First-principles data

Formula, Space group, Method, Remark, Density of states within about 0.4 eV of the Fermi energy [states/eV per atom]
Au2Zn2F7, C2/m, DFT (LDA), "doubtful: the average over energy may be far from the value at the Fermi level itself, and can even change the other way", 0.263